DFT results

## ScTaC2 [R-3m]
PBEsol results
elastic stiffness c33: 454.8 GPa
elastic stiffness c44: 189.8 GPa
direction-averaged Drude plasma frequency: 3.651 eV
in-plane Drude plasma frequency: 3.700 eV
Drude plasma frequency for light polarized along c: 3.552 eV
orientationally averaged ρλ figure of merit: 24.30 10⁻¹⁶ Ω m²

## hcp Ir [P63/mmc]
r2SCAN results
elastic stiffness c33: 641.7 GPa
elastic stiffness c44: 100.7 GPa
Poisson's ratio (Voigt–Reuss–Hill average): 0.320
polycrystalline P-wave velocity: 5.110 km/s
transverse sound velocity v<sub>t</sub> of the polycrystalline aggregate: 2.629 km/s
Debye temperature from elastic wave velocities: 360.6 K
expt.: Ir (Fm-3m): Poisson's ratio = 0.26, longitudinal speed of sound = 5.38 km/s (298 K); Ir (cubic, Fm-3m): transverse speed of sound = 3.14 km/s (0 K); Ir (fcc, Fm-3m): Debye temperature = 430 K (mean value)

## SrMgCu<sub>2</sub>Ag<sub>2</sub> [P-3m1]
HSE06 results
elastic stiffness c33: 71.17 GPa
elastic stiffness c44: 15.46 GPa
Poisson's ratio (Voigt–Reuss–Hill average): 0.350
polycrystalline P-wave velocity: 3.484 km/s
transverse sound velocity v<sub>t</sub> of the polycrystalline aggregate: 1.674 km/s
Debye temperature from elastic wave velocities: 202.0 K

## Mg<sub>2</sub>NiAu<sub>4</sub> [I4/mmm]
PBEsol results
elastic stiffness c33: 141.9 GPa
elastic stiffness c44: 58.64 GPa
Poisson's ratio (Voigt–Reuss–Hill average): 0.317
polycrystalline P-wave velocity: 3.848 km/s
transverse sound velocity v<sub>t</sub> of the polycrystalline aggregate: 1.990 km/s
Debye temperature from elastic wave velocities: 257.8 K

## LuInOSe<sub>2</sub> [P4/nmm]
PBEsol results
elastic stiffness c33: 110.8 GPa
elastic stiffness c44: 20.47 GPa
Poisson's ratio (Voigt–Reuss–Hill average): 0.324
polycrystalline P-wave velocity: 4.021 km/s
transverse sound velocity v<sub>t</sub> of the polycrystalline aggregate: 2.050 km/s
Debye temperature from elastic wave velocities: 251.1 K

## Ta2SiP3 [P-4m2]
PBEsol results
elastic stiffness c33: 412.4 GPa
elastic stiffness c44: 91.23 GPa
direction-averaged Drude plasma frequency: 3.553 eV
in-plane Drude plasma frequency: 4.031 eV
Drude plasma frequency for light polarized along c: 2.314 eV
orientationally averaged ρλ figure of merit: 21.68 10⁻¹⁶ Ω m²

## Sc<sub>2</sub>SeS [P6<sub>3</sub>/mmc]
PBEsol results
elastic stiffness c33: 177.7 GPa
elastic stiffness c44: 89.06 GPa
Poisson's ratio (Voigt–Reuss–Hill average): 0.256
polycrystalline P-wave velocity: 6.289 km/s
transverse sound velocity v<sub>t</sub> of the polycrystalline aggregate: 3.601 km/s
Debye temperature from elastic wave velocities: 452.4 K

## Zr<sub>2</sub>Se<sub>3</sub>Te [P3m1]
rev-vdW-DF2 results
elastic stiffness c33: 39.71 GPa
elastic stiffness c44: 11.81 GPa
Poisson's ratio (Voigt–Reuss–Hill average): 0.225

## Ti<sub>4</sub>WCu<sub>3</sub> [P4/mmm]
PBEsol results
elastic stiffness c33: 180.4 GPa
elastic stiffness c44: 68.23 GPa
highest spin moment of any atom: 0.597 μB
Poisson's ratio (Voigt–Reuss–Hill average): 0.347
polycrystalline P-wave velocity: 5.215 km/s
transverse sound velocity v<sub>t</sub> of the polycrystalline aggregate: 2.523 km/s

## SrTiN<sub>2</sub> [R-3m]
PBEsol results
elastic stiffness c33: 408.6 GPa
elastic stiffness c44: 123.2 GPa
Poisson's ratio (Voigt–Reuss–Hill average): 0.219
polycrystalline P-wave velocity: 7.828 km/s
transverse sound velocity v<sub>t</sub> of the polycrystalline aggregate: 4.695 km/s
Debye temperature from elastic wave velocities: 666.0 K

## Ta<sub>4</sub>RuCo [I422]
r2SCAN results
elastic stiffness c33: 369.3 GPa
elastic stiffness c44: 58.86 GPa
Poisson's ratio (Voigt–Reuss–Hill average): 0.371
polycrystalline P-wave velocity: 4.616 km/s
transverse sound velocity v<sub>t</sub> of the polycrystalline aggregate: 2.089 km/s
Debye temperature from elastic wave velocities: 277.1 K

## NaMg<sub>2</sub>AlSe<sub>4</sub> [I-42m]
PBEsol results
elastic stiffness c33: 34.74 GPa
elastic stiffness c44: 20.56 GPa
Poisson's ratio (Voigt–Reuss–Hill average): 0.366
polycrystalline P-wave velocity: 4.037 km/s
transverse sound velocity v<sub>t</sub> of the polycrystalline aggregate: 1.858 km/s
Debye temperature from elastic wave velocities: 210.1 K

## Hf2Nb2Cu [I4/mmm]
PBEsol results
elastic stiffness c33: 176.5 GPa
elastic stiffness c44: 57.48 GPa
direction-averaged Drude plasma frequency: 4.844 eV
in-plane Drude plasma frequency: 5.472 eV
Drude plasma frequency for light polarized along c: 3.243 eV
orientationally averaged ρλ figure of merit: 9.216 10⁻¹⁶ Ω m²

## BaAg4As2 [R-3m]
PBEsol results
elastic stiffness c33: 98.27 GPa
elastic stiffness c44: 20.08 GPa
Poisson's ratio (Voigt–Reuss–Hill average): 0.368
polycrystalline P-wave velocity: 3.468 km/s
transverse sound velocity v<sub>t</sub> of the polycrystalline aggregate: 1.583 km/s
Debye temperature from elastic wave velocities: 192.0 K

## Ru2PdSi2 [P4/mbm]
PBEsol results
elastic stiffness c33: 399.2 GPa
elastic stiffness c44: 108.4 GPa
Poisson's ratio (Voigt–Reuss–Hill average): 0.355
polycrystalline P-wave velocity: 6.160 km/s
transverse sound velocity v<sub>t</sub> of the polycrystalline aggregate: 2.923 km/s
Debye temperature from elastic wave velocities: 414.7 K

## AgAlSe<sub>2</sub> (silver aluminum diselenide) [P4<sub>2</sub>/m]
PBEsol results
elastic stiffness c33: 46.30 GPa
elastic stiffness c44: 2.03 GPa
Poisson's ratio (Voigt–Reuss–Hill average): 0.302
polycrystalline P-wave velocity: 2.029 km/s
transverse sound velocity v<sub>t</sub> of the polycrystalline aggregate: 1.080 km/s
Debye temperature from elastic wave velocities: 118.2 K

## In<sub>3</sub>Ga<sub>2</sub>AlN<sub>6</sub> [P3m1]
PBEsol results
elastic stiffness c33: 308.6 GPa
elastic stiffness c44: 57.46 GPa
Poisson's ratio (Voigt–Reuss–Hill average): 0.305
H<sub>V</sub> (empirical estimate): 10.63 GPa
polycrystalline P-wave velocity: 6.355 km/s
transverse sound velocity v<sub>t</sub> of the polycrystalline aggregate: 3.364 km/s

## LaRh<sub>2</sub>PtB [P4/mmm]
rev-vdW-DF2 results
elastic stiffness c33: 317.0 GPa
elastic stiffness c44: 31.58 GPa
Poisson's ratio (Voigt–Reuss–Hill average): 0.362
polycrystalline P-wave velocity: 4.646 km/s
transverse sound velocity v<sub>t</sub> of the polycrystalline aggregate: 2.159 km/s
Debye temperature from elastic wave velocities: 288.1 K

## Zn<sub>2</sub>SnS<sub>4</sub> [I-42m]
PBEsol results
elastic stiffness c33: 65.36 GPa
elastic stiffness c44: 34.10 GPa
frequency of the highest optical mode at Γ in the computed cell: 342.1 1/cm
Poisson's ratio (Voigt–Reuss–Hill average): 0.249
polycrystalline P-wave velocity: 4.164 km/s
transverse sound velocity v<sub>t</sub> of the polycrystalline aggregate: 2.408 km/s

## HfTaS3Se [P3m1]
rVV10 results
elastic stiffness c33: 48.29 GPa
elastic stiffness c44: 12.65 GPa
Poisson's ratio (Voigt–Reuss–Hill average): 0.240

## RbPtO6I [P312]
PBEsol results
elastic stiffness c33: 51.03 GPa
elastic stiffness c44: 13.49 GPa
Poisson's ratio (Voigt–Reuss–Hill average): 0.305
polycrystalline P-wave velocity: 4.000 km/s
transverse sound velocity v<sub>t</sub> of the polycrystalline aggregate: 2.121 km/s
Debye temperature from elastic wave velocities: 277.0 K

## Y<sub>2</sub>RuZn [P4/mmm]
HSE06 results
elastic stiffness c33: 107.2 GPa
elastic stiffness c44: 42.18 GPa
Poisson's ratio (Voigt–Reuss–Hill average): 0.276
polycrystalline P-wave velocity: 4.544 km/s
transverse sound velocity v<sub>t</sub> of the polycrystalline aggregate: 2.526 km/s
Debye temperature from elastic wave velocities: 302.3 K

## RbLi2As [R-3m]
vdW-DF2 results
elastic stiffness c33: 34.25 GPa
elastic stiffness c44: 4.59 GPa
Poisson's ratio (Voigt–Reuss–Hill average): 0.227

## Ca<sub>2</sub>Zn<sub>3</sub>Si [R-3m]
PBEsol results
elastic stiffness c33: 99.72 GPa
elastic stiffness c44: 41.54 GPa
Poisson's ratio (Voigt–Reuss–Hill average): 0.234
polycrystalline P-wave velocity: 5.030 km/s
transverse sound velocity v<sub>t</sub> of the polycrystalline aggregate: 2.965 km/s
Debye temperature from elastic wave velocities: 369.5 K

## Mg<sub>3</sub>Y<sub>3</sub>AgSi<sub>2</sub> [P-62m]
PBEsol results
elastic stiffness c33: 112.2 GPa
elastic stiffness c44: 71.91 GPa
Poisson's ratio (Voigt–Reuss–Hill average): 0.220
polycrystalline P-wave velocity: 5.721 km/s
transverse sound velocity v<sub>t</sub> of the polycrystalline aggregate: 3.429 km/s
Debye temperature from elastic wave velocities: 407.6 K

## Mo3IrRuAl3 [P3m1]
PBEsol results
elastic stiffness c33: 373.0 GPa
elastic stiffness c44: 74.66 GPa
Poisson's ratio (Voigt–Reuss–Hill average): 0.319
polycrystalline P-wave velocity: 6.032 km/s
transverse sound velocity v<sub>t</sub> of the polycrystalline aggregate: 3.111 km/s
Debye temperature from elastic wave velocities: 416.9 K

## Nb4Se3S [P-6m2]
PBEsol results
elastic stiffness c33: 305.9 GPa
elastic stiffness c44: 122.8 GPa
frequency of the highest optical mode at Γ in the computed cell: 377.0 1/cm
formation energy referenced to the P-6m2 phases of NbS and NbSe: -17.39 meV atom⁻¹
Poisson's ratio (Voigt–Reuss–Hill average): 0.264
polycrystalline P-wave velocity: 5.981 km/s

## CaPd<sub>2</sub>PGe [I4mm]
PBEsol results
elastic stiffness c33: 183.0 GPa
elastic stiffness c44: 48.10 GPa
direction-averaged Drude plasma frequency: 4.620 eV
in-plane Drude plasma frequency: 4.082 eV
Drude plasma frequency for light polarized along c: 5.541 eV
orientationally averaged ρλ figure of merit: 13.34 10⁻¹⁶ Ω m²

## RbBaAs [P4/nmm]
PBEsol results
elastic stiffness c33: 34.50 GPa
elastic stiffness c44: 4.86 GPa
Poisson's ratio (Voigt–Reuss–Hill average): 0.315
polycrystalline P-wave velocity: 2.714 km/s
transverse sound velocity v<sub>t</sub> of the polycrystalline aggregate: 1.410 km/s
Debye temperature from elastic wave velocities: 134.9 K

## BaGa<sub>4</sub>Al<sub>3</sub> [P4/mmm]
PBEsol results
elastic stiffness c33: 128.1 GPa
elastic stiffness c44: 44.59 GPa
Poisson's ratio (Voigt–Reuss–Hill average): 0.246
polycrystalline P-wave velocity: 4.657 km/s
transverse sound velocity v<sub>t</sub> of the polycrystalline aggregate: 2.702 km/s
Debye temperature from elastic wave velocities: 323.0 K

## TiRu<sub>4</sub> [I4/m]
PBEsol results
elastic stiffness c33: 407.0 GPa
elastic stiffness c44: 141.9 GPa
direction-averaged Drude plasma frequency: 5.356 eV
in-plane Drude plasma frequency: 5.098 eV
Drude plasma frequency for light polarized along c: 5.838 eV
orientationally averaged ρλ figure of merit: 6.469 10⁻¹⁶ Ω m²

## Rb2CdF2Br2 [I4/mmm]
PBEsol results
elastic stiffness c33: 32.09 GPa
elastic stiffness c44: 4.52 GPa
Poisson's ratio (Voigt–Reuss–Hill average): 0.299
polycrystalline P-wave velocity: 2.837 km/s
transverse sound velocity v<sub>t</sub> of the polycrystalline aggregate: 1.519 km/s
Debye temperature from elastic wave velocities: 172.5 K